Task: estimate the r2SCAN+rVV10 on rescaled rev-vdW-DF2 geometries result for one copper atom incorporated on the nickel sublattice of NiSi at 0.5 Å below the Ni/Si-terminated (111) face (indexed with b < a < c) (remark: the same calculation in rev-vdW-DF2 missed its lab check on pure metals).
Answer: energy to replace one nickel atom with copper, using solid copper and ferromagnetic solid nickel as reservoirs 0.71 eV and segregation energy relative to the equivalent site 4.0 Å below the surface (negative if this site is favored) -0.58 eV

Task: estimate the r2SCAN+rVV10 on rescaled rev-vdW-DF2 geometries result for substitutional N at the Ti site 4.6 Å below the Si/Ti-terminated C54-TiSi<sub>2</sub>(131) surface (off-site relaxation of N, indices for a cell with a < b < c) (remark: the same calculation in rev-vdW-DF2 missed its lab check on pure metals).
Answer: ΔE for host + NH<sub>3</sub>(g) → host with N in place of one Ti + 3/2 H<sub>2</sub>(g) + Ti(s) 4.54 eV

Q: What does BEEF-vdW on rescaled rev-vdW-DF2 geometries give for Ru in place of one Mo atom in the top plane of the Mo(110) surface (remark: the same calculation in rev-vdW-DF2 missed its lab check on pure metals)?
A: The substitution energy of Ru for Mo relative to bulk Ru and bulk Mo is -0.06 eV and the segregation energy relative to the equivalent site 4.4 Å below the surface (negative if this site is favored) is -0.64 eV.

Q: What does RPBE on rescaled rev-vdW-DF2 geometries give for Mo_Rh in Rh(100) (site depth 1.8 Å) (remark: the same calculation in rev-vdW-DF2 missed its lab check on pure metals)?
A: The substitution energy of Mo for Rh relative to bulk Mo and bulk Rh is -1.24 eV and the segregation energy relative to the equivalent site 3.7 Å below the surface (negative if this site is favored) is -0.46 eV.

Task: estimate the DFT-r2SCAN result for Si_W substitutional defect in amorphous WN (mean value over the sites sampled) (remark: not checked against measurements; a learned potential made the glass).
Answer: ΔE<sub>sub</sub>, reference: bulk Si, bulk W 0.37 eV

Task: estimate the BEEF-vdW on rescaled rev-vdW-DF2 geometries result for substitutional O at the Si site 0.6 Å below the Co/Si-terminated CoSi(100) surface (O does not stay on-site when relaxed) (remark: the same calculation in rev-vdW-DF2 missed its lab check on pure metals; the clean slab may be magnetic).
Answer: substitution energy of O for Si (O referenced to gas-phase H<sub>2</sub>O minus H<sub>2</sub>, Si to solid Si) 1.82 eV

Q: What does RPBE on rescaled rev-vdW-DF2 geometries give for Ni substituting for one W atom in the first layer of the W(100) surface (remark: the same calculation in rev-vdW-DF2 missed its lab check on pure metals)?
A: The substitution energy E<sub>sub</sub> (Ni from FM bulk Ni, W to bulk W) is -0.75 eV and the segregation energy relative to the equivalent site 4.6 Å below the surface (negative if this site is favored) is -1.88 eV.

Q: What does RPBE on rescaled rev-vdW-DF2 geometries give for Br in place of one Si atom 4.2 Å below the Si-terminated TaSi2(10-12) surface (remark: the same calculation in rev-vdW-DF2 missed its lab check on pure metals)?
A: The E<sub>f</sub>(Br_Si) vs. HBr(g) − 0.5 H<sub>2</sub>(g) and solid Si is 4.04 eV.